- rhombohedral In<sub>3</sub>Ga<sub>2</sub>P<sub>3</sub>As<sub>2</sub> [R3m, No. 160]: r2SCAN mean electron effective mass 0.06 electron masses
- BaBi2ZrO6 [R-3]: SCAN+rVV10 mean electron effective mass 0.62 electron masses
- trigonal TiSi<sub>3</sub>C<sub>4</sub> [P3m1, No. 156]: GFN1-xTB (tight binding) mean electron effective mass 1.76 electron masses
- trigonal Sr<sub>3</sub>Cu<sub>2</sub>Mg<sub>2</sub>P<sub>4</sub> [P-3m1, No. 164]: r²SCAN+SOC mean electron effective mass 0.63 electron masses
- MgTl2S4 [R-3m]: r²SCAN+D3(BJ) mean electron effective mass 0.13 electron masses
- tetragonal Rb<sub>2</sub>TeBr<sub>4</sub>I<sub>2</sub> [I4/m, No. 87]: LDA mean electron effective mass 0.42 electron masses
- rhombohedral SrTeO<sub>4</sub> [R-3m, No. 166]: PBEsol mean electron effective mass 0.45 electron masses
- monoclinic Lu<sub>2</sub>Ti<sub>2</sub>O<sub>7</sub> [C2/m, No. 12]: TASK (remark: doubtful) mean electron effective mass 2.78 electron masses
- rhombohedral Cs<sub>2</sub>AuCl [R3m, No. 160]: r2SCAN mean electron effective mass 0.45 electron masses
- AlInGa2O6 [Cm, no. 8]: SCAN+rVV10 mean electron effective mass 0.27 electron masses
- orthorhombic LaTaN<sub>2</sub>O [Ima2, No. 46]: r2SCAN mean electron effective mass 0.44 electron masses
- KSrSb [P63/mmc]: PBEsol (remark: doubtful) mean electron effective mass 0.30 electron masses
- monoclinic CsNa<sub>2</sub>Au<sub>3</sub>Br<sub>6</sub> [C2/m, No. 12]: PBEsol mean electron effective mass 0.41 electron masses
- monoclinic ScTaO<sub>4</sub> [P2<sub>1</sub>/c, No. 14]: LDA mean electron effective mass 0.63 electron masses
- monoclinic YNbO<sub>4</sub> [P2/c, No. 13]: PBEsol mean electron effective mass 1.83 electron masses
- Ba2ScAsS2O4 [I4/mmm]: r2SCAN mean electron effective mass 0.54 electron masses
- tetragonal Ag<sub>2</sub>Bi<sub>2</sub>O<sub>2</sub>SSe [P4mm, No. 99]: rev-vdW-DF2 mean electron effective mass 0.18 electron masses
- Sr4PbTe4Se [Cm]: PBEsol (remark: doubtful) mean electron effective mass 0.20 electron masses
- LiHfRhPb [F-43m]: PBEsol (remark: doubtful) mean electron effective mass 2.33 electron masses
- PbSi4C5 [I-4m2]: GFN1-xTB (tight binding) (remark: doubtful) mean electron effective mass 0.48 electron masses
- orthorhombic MgGa<sub>2</sub>SnN<sub>4</sub> [Pmm2, No. 25]: r2SCAN mean electron effective mass 0.15 electron masses
- orthorhombic Sr<sub>3</sub>SeTe<sub>2</sub> [Immm, No. 71]: r2SCAN (remark: doubtful) mean electron effective mass 0.38 electron masses
- monoclinic MgZnCd<sub>2</sub>Te<sub>4</sub> [Pm, No. 6]: r2SCAN mean electron effective mass 0.13 electron masses
- trigonal Sr<sub>3</sub>S<sub>2</sub>Se [P-3m1, No. 164]: PBEsol mean electron effective mass 0.39 electron masses
- monoclinic RbIBr [C2/m, No. 12]: PBEsol mean electron effective mass 0.62 electron masses
- rhombohedral LiLuC<sub>2</sub>O<sub>6</sub> [R-3, No. 148]: LDA mean electron effective mass 0.98 electron masses
- NaAuI2 [P63/mmc]: PBEsol mean electron effective mass 0.37 electron masses
- LiNbO3-type MgSiO<sub>3</sub>: PBEsol mean electron effective mass 0.43 electron masses
- orthorhombic Mg<sub>4</sub>MoTeO<sub>10</sub> [Amm2, No. 38]: HSEsol mean electron effective mass 2.71 electron masses
- monoclinic K<sub>3</sub>RbAg<sub>2</sub>Sb<sub>2</sub> [Pm, No. 6]: r²SCAN+D4 mean electron effective mass 0.39 electron masses
- Mg4CdTe5 [R3m]: r2SCAN mean electron effective mass 0.18 electron masses
- CsRbMg2P2 [P4mm]: r2SCAN mean electron effective mass 0.44 electron masses